DFT results

gas-phase reaction Ru(EtCp)(dmpd) → Ru(cyclo[C(CH2)CHCHCHCH])(dmpd) + CH3, dmpd: 2,4-dimethylpentadienyl by a collision-limit estimate on ωB97M-V//PBE0-D3(BJ) with Lindemann falloff (remark: not checked against measurements) -> log10(k_max / s⁻¹) at 300 °C in 100 Pa N2, with k_max an upper bound on the rate constant -11.9
gas-phase reaction CH3C(CH2)CH3 → CH3C(CH2)CH2 + H by a collision-limit estimate on r2SCAN-D4//PBE0-D3(BJ) with Lindemann falloff (remark: not checked against measurements) -> log10(k_max / s⁻¹) at 300 °C in 100 Pa N2, with k_max an upper bound on the rate constant -13.8
the gas-phase reaction Hf(N(CH3)2)3Cp → Hf(N(CH3)2)2Cp + N(CH3)2 by a collision-limit estimate on PBE0-D3(BJ) with Lindemann falloff (remark: not checked against measurements) -> log10(k_max / s⁻¹) at 300 °C in 100 Pa N2, with k_max an upper bound on the rate constant -12.4
gas-phase reaction Cu(hfac)(vtms) → Cu(hfac) + vtms, hfac: hexafluoroacetylacetonate, vtms: vinyltrimethylsilane, SiC5H12 by a collision-limit estimate on CCSD(T)//PBE0-D3(BJ) with Lindemann falloff (remark: not checked against measurements) -> log10(k_max / s⁻¹) at 300 °C in 100 Pa N2, with k_max an upper bound on the rate constant 2.4
gas-phase reaction Si(CH3)3(N(C(CH3)(NCH(CH3)2))(CH(CH3)2)) → Si(CH3)3(N(C(CH3)(N))(CH(CH3)2)) + CH3CHCH3 by a collision-limit estimate on r2SCAN-D4//PBE0-D3(BJ) with Lindemann falloff (remark: not checked against measurements) -> log10(k_max / s⁻¹) at 300 °C in 100 Pa N2, with k_max an upper bound on the rate constant -4.2
gas-phase reaction IrF4 → IrF3 + F by a collision-limit estimate on ωB97M(2)//PBE0-D3(BJ) with Lindemann falloff (remark: not checked against measurements) -> log10(k_max / s⁻¹) at 300 °C in 100 Pa N2, with k_max an upper bound on the rate constant -18.2
gas-phase reaction Al(C2H5)2I → Al(C2H5)(CH2)I + CH3 by a collision-limit estimate on CCSD(T)//PBE0-D3(BJ) with Lindemann falloff (remark: not checked against measurements) -> log10(k_max / s⁻¹) at 300 °C in 100 Pa N2, with k_max an upper bound on the rate constant -11.8
the gas-phase reaction Al(acac)Cl2 → Al(acac)Cl + Cl, acac: acetylacetonate by a collision-limit estimate on CCSD(T)//PBE0-D3(BJ) with Lindemann falloff (remark: not checked against measurements) -> log10(k_max / s⁻¹) at 300 °C in 100 Pa N2, with k_max an upper bound on the rate constant -29.3
gas-phase reaction Al(N(CH3)2)Br2 → Al(CH3NCH2)Br2 + H by a collision-limit estimate on r2SCAN-D4//PBE0-D3(BJ) with Lindemann falloff (remark: not checked against measurements) -> log10(k_max / s⁻¹) at 300 °C in 100 Pa N2, with k_max an upper bound on the rate constant -15.3
the gas-phase reaction CH2C(OH)CHCO → CH2C(O)CHCO + H by a collision-limit estimate on ωB97M-V//PBE0-D3(BJ) with Lindemann falloff (remark: not checked against measurements) -> log10(k_max / s⁻¹) at 300 °C in 100 Pa N2, with k_max an upper bound on the rate constant -14.0
gas-phase reaction AlH2(CH3CH(CH3)O) → AlH3 + CH3C(CH3)O by transition-state theory on CCSD(T)//PBE0-D3(BJ) with Lindemann falloff (remark: the same calculation in ωB97M-V missed its lab check on main-group rates; the saddle lies below the separated products) -> log10(k_max / s⁻¹) at 300 °C in 100 Pa N2, with k_max an upper bound on the rate constant 0.4
the gas-phase reaction TaH3Cp2 → TaH3Cp + Cp by a collision-limit estimate on CCSD(T)//PBE0-D3(BJ) with Lindemann falloff (remark: not checked against measurements) -> log10(k_max / s⁻¹) at 300 °C in 100 Pa N2, with k_max an upper bound on the rate constant -21.3
gas-phase reaction Ru(CH2CHCHCH2)(PhEt) → Ru(PhEt) + CH2CHCHCH2, PhEt: ethylbenzene by a collision-limit estimate on CCSD(T)//PBE0-D3(BJ) with Lindemann falloff (remark: not checked against measurements; the products need a change of spin) -> log10(k_max / s⁻¹) at 300 °C in 100 Pa N2, with k_max an upper bound on the rate constant -13.3
gas-phase reaction Rh(acac)3 → Rh(acac)2(CH3) + CH3C(O)CHCO, acac: acetylacetonate by transition-state theory on r2SCAN-D4//PBE0-D3(BJ) with Lindemann falloff (remark: the same calculation in ωB97M-V missed its lab check on main-group rates; a bond opens before this saddle, over an unknown barrier) -> log10(k_max / s⁻¹) at 300 °C in 100 Pa N2, with k_max an upper bound on the rate constant -6.7
gas-phase reaction Rh(EtCp)(cod) → Rh(EtCp) + cod, cod: 1,5-cyclooctadiene by a collision-limit estimate on ωB97M(2)//PBE0-D3(BJ) with Lindemann falloff (remark: not checked against measurements; the products need a change of spin) -> log10(k_max / s⁻¹) at 300 °C in 100 Pa N2, with k_max an upper bound on the rate constant -15.0
the gas-phase reaction Al(EtCp)(CH3)2 → Al(CH3)3 + cyclo[C(CH2)CHCHCHCH] by transition-state theory on PBE0-D3(BJ) with Lindemann falloff (remark: the same calculation in ωB97M-V missed its lab check on main-group rates; a bond opens before this saddle, over an unknown barrier) -> log10(k_max / s⁻¹) at 300 °C in 100 Pa N2, with k_max an upper bound on the rate constant -4.6
gas-phase reaction Hf(N(CH3)2)4 → Hf(CH3NCH2)(N(CH3)2)2 + HN(CH3)2 by transition-state theory on ωB97M-V//PBE0-D3(BJ) with Lindemann falloff (remark: this method missed its lab check on main-group rates; the saddle lies below the separated products) -> log10(k_max / s⁻¹) at 300 °C in 100 Pa N2, with k_max an upper bound on the rate constant -3.8
gas-phase reaction Al(N(CH3)2)2(EtCp) → Al(cyclo[C(CHCH3)CHCHCHCH])(N(CH3)2) + HN(CH3)2 by transition-state theory on ωB97M(2)//PBE0-D3(BJ) with Lindemann falloff (remark: the same calculation in ωB97M-V missed its lab check on main-group rates; the saddle lies below the separated products) -> log10(k_max / s⁻¹) at 300 °C in 100 Pa N2, with k_max an upper bound on the rate constant -1.7
the gas-phase reaction Ru(CH2CHCH2)2(cod) → RuH(CH2CHCH2)(cod) + CH2CCH2, cod: 1,5-cyclooctadiene by transition-state theory on CCSD(T)//ωB97M-V with Lindemann falloff (remark: the same calculation in ωB97M-V missed its lab check on main-group rates; the saddle lies below the separated products; a bond opens before this saddle, over an unknown barrier) -> log10(k_max / s⁻¹) at 300 °C in 100 Pa N2, with k_max an upper bound on the rate constant -1.5
the gas-phase reaction Ta(CH3)3Cl2 → Ta(CH3)2Cl2 + CH3 by a collision-limit estimate on ωB97M(2)//PBE0-D3(BJ) with Lindemann falloff (remark: not checked against measurements) -> log10(k_max / s⁻¹) at 300 °C in 100 Pa N2, with k_max an upper bound on the rate constant -4.1
gas-phase reaction CH3N(CH3)CH2CHCH2 → CH3N(CH3)CHCHCH2 + H by a collision-limit estimate on PBE0-D3(BJ) with Lindemann falloff (remark: not checked against measurements) -> log10(k_max / s⁻¹) at 300 °C in 100 Pa N2, with k_max an upper bound on the rate constant -10.3
gas-phase reaction Co(EtCp)2 → Co(EtCp)(CH3) + cyclo[C(CH2)CHCHCHCH] by transition-state theory on PBE0-D3(BJ) with Lindemann falloff (remark: the same calculation in ωB97M-V missed its lab check on main-group rates; the saddle lies below the separated products; a ground state's spin is unsure; a bond opens before this saddle, over an unknown barrier; the products need a change of spin) -> log10(k_max / s⁻¹) at 300 °C in 100 Pa N2, with k_max an upper bound on the rate constant -9.6
gas-phase reaction RuOF2 → RuOF + F by a collision-limit estimate on CCSD(T)//PBE0-D3(BJ) with Lindemann falloff (remark: not checked against measurements; a ground state's spin is unsure; the program warned about an electronic state) -> log10(k_max / s⁻¹) at 300 °C in 100 Pa N2, with k_max an upper bound on the rate constant -23.3
gas-phase reaction CoH(PF3)4 → CoH(PF3)3 + PF3 by a collision-limit estimate on CCSD(T)//PBE0-D3(BJ) with Lindemann falloff (remark: not checked against measurements) -> log10(k_max / s⁻¹) at 300 °C in 100 Pa N2, with k_max an upper bound on the rate constant 1.9